1. Rh5Ge2Si(100) surface (space group Pbam, #55), 5.4 Å film: r²SCAN mean NN distance 2.415 Å, film thickness t from the outermost nuclear positions 4.317 Å, shortest interatomic distance 2.377 Å
2. Ta4CN(010) surface (space group C2/m, #12), 7.7 Å film: r²SCAN mean NN distance 2.110 Å, film thickness t from the outermost nuclear positions 6.148 Å, shortest interatomic distance 2.048 Å
3. La3RhSe2(100) surface (space group I4/mmm, #139), 8.5 Å film: r²SCAN mean NN distance 2.849 Å, film thickness t from the outermost nuclear positions 6.801 Å, shortest interatomic distance 2.635 Å
4. Sc2AsSe(11-20) surface (space group R-3m, #166), 7.6 Å film: r²SCAN mean NN distance 2.650 Å, film thickness t from the outermost nuclear positions 6.158 Å, shortest interatomic distance 2.571 Å
5. La5RuTe4, thin (001)-oriented layer, about 10 Å thick (on the ordered crystal's own axes), with Ti for the outermost Ru: PBEsol mean NN distance 3.018 Å, thickness excluding van der Waals radii 6.678 Å, distance from a substituted site to the nearest host atom in the film 3.006 Å
6. Pd6Ge2Sb(10-10) surface (space group P-62m, #189), 6.2 Å film: r²SCAN mean NN distance 2.519 Å, film thickness t from the outermost nuclear positions 4.367 Å, shortest interatomic distance 2.460 Å
7. Mg2HfO4(110) surface (space group C2/m, #12), 12.6 Å film: HSE06 mean NN distance 1.936 Å, film thickness t from the outermost nuclear positions 11.95 Å, shortest interatomic distance 1.831 Å
8. Ge6SnSe8 (space group R-3), sheet, 2 layers: r2SCAN+rVV10 mean NN distance 2.532 Å, thickness excluding van der Waals radii 8.309 Å, mean spacing of neighbouring layers 5.363 Å
9. Mg2LaZn2Sn2, thin (11-20)-oriented layer, about 9 Å thick (on the ordered crystal's own axes), with In for the outermost Mg: PBEsol mean NN distance 2.806 Å, thickness excluding van der Waals radii 7.950 Å, distance from a substituted site to the nearest host atom in the film 2.703 Å
10. inverse Heusler Fe2NiGa(110) surface, 8.0 Å film: r²SCAN mean NN distance 2.429 Å, film thickness t from the outermost nuclear positions 6.352 Å, shortest interatomic distance 2.405 Å
11. Zr3Ni4Si2(10-10) surface (space group P-62m, #189), 16.3 Å film: r²SCAN mean NN distance 2.442 Å, film thickness t from the outermost nuclear positions 15.03 Å, shortest interatomic distance 2.384 Å
12. ZrSeTe (space group Cm, #8), two-dimensional structure, 1 layer: r2SCAN+D3(BJ) mean NN distance 2.754 Å, thickness excluding van der Waals radii 3.668 Å, cell parameter a 3.893 Å, b 13.51 Å
13. HfPtSi2(010) surface (space group Pmn21, #31), 5.7 Å film: r²SCAN mean NN distance 2.459 Å, film thickness t from the outermost nuclear positions 5.269 Å, shortest interatomic distance 2.373 Å
14. LaCuS2(11-20) surface (space group P3m1, #156), 6.1 Å film: r²SCAN mean NN distance 2.398 Å, film thickness t from the outermost nuclear positions 4.333 Å, shortest interatomic distance 2.222 Å
15. Ca2Ge3O8 (space group C2/m), (110) surface, 10.3 Å film: HSE06 mean NN distance 1.870 Å, film thickness t from the outermost nuclear positions 9.801 Å, shortest interatomic distance 1.694 Å
16. LaCuAlSi2(100) surface (space group I-4m2, #119), 4.1 Å film: r²SCAN mean NN distance 2.549 Å, film thickness t from the outermost nuclear positions 2.568 Å, shortest interatomic distance 2.372 Å
17. K2CdGeO4(100) surface (space group I-4, #82), 11.8 Å film: r²SCAN mean NN distance 2.026 Å, film thickness t from the outermost nuclear positions 10.33 Å, shortest interatomic distance 1.703 Å
18. ScRhPtZn(110) surface (space group F-43m, #216), 8.8 Å film: r²SCAN mean NN distance 2.650 Å, film thickness t from the outermost nuclear positions 6.926 Å, shortest interatomic distance 2.588 Å
19. FrZnBi(11-20) surface (space group P-6m2, #187), 11.7 Å film: r²SCAN mean NN distance 3.054 Å, film thickness t from the outermost nuclear positions 10.08 Å, shortest interatomic distance 2.576 Å
20. HfAgCuIn, thin (110)-oriented layer, about 14 Å thick, with Au for the outermost Ag: PBEsol mean NN distance 2.706 Å, thickness excluding van der Waals radii 12.67 Å, distance from a substituted site to the nearest host atom in the film 2.673 Å
21. Zr2Ir(101) surface (space group I4/mcm, #140), 6.4 Å film: r²SCAN mean NN distance 2.665 Å, film thickness t from the outermost nuclear positions 4.787 Å, shortest interatomic distance 2.625 Å
22. YIrSi3(100) surface (space group I4mm, #107), 4.2 Å film: r²SCAN mean NN distance 2.493 Å, film thickness t from the outermost nuclear positions 2.329 Å, shortest interatomic distance 2.371 Å
23. Ti2Ge(101) surface (space group I4/mcm, #140), 3.9 Å film: r²SCAN mean NN distance 2.622 Å, film thickness t from the outermost nuclear positions 2.442 Å, shortest interatomic distance 2.608 Å
24. BaNiCu2(11-20) surface (space group R-3m, #166), 4.2 Å film: r²SCAN mean NN distance 2.500 Å, film thickness t from the outermost nuclear positions 2.368 Å, shortest interatomic distance 2.302 Å